Simulation summary

Crystal & Space group & Theory & Softest optical mode frequency at q = 0 (negative if unstable) [cm^-1] \\
\hline
MgCu6Zn6 & P6/mmm & PBEsol & 44.51 \\
Co$_3$Fe & I4/mmm & MEAM (force field) & 140.4 \\
MgCd3S2Se2 & R3m & MACE-MPA-0 (machine-learned potential) & 26.31 \\
Cu$_7$Ag$_2$ & Immm & PET-OMat-S (machine-learned potential) & 57.86 \\
Zn$_4$Pd$_5$Zr & P4/mmm & PBEsol & 58.53 \\
SrIrCoB2 & I-4m2 & PET-OMat-S (machine-learned potential) & 94.65 \\
ZnAgPd$_3$ & C2/m & PBEsol & 69.59 \\
Ni2Cu4Al & R3m & PET-OMat-S (machine-learned potential) & 55.88 \\
AgPdSr$_2$ & Fm$\bar{3}$m & PET-MAD-S 1.6 (machine-learned potential) & 55.55 \\
PtNi2CuAl2 & P4mm & PBEsol & 113.6 \\
Ca3Ni4In4 & I-43m & PET-OMat-S (machine-learned potential) & 48.01 \\
FeMn$_5$ & Cmmm & MACE-MPA-0 (machine-learned potential) & 66.18 \\